F* on hcp Ru(0001), one adsorbate per cell, slab supercell with a 101 Å² surface area per side
functional: r²SCAN
mean Ru–F bond distance across the interface between added atoms and substrate: 2.25 Å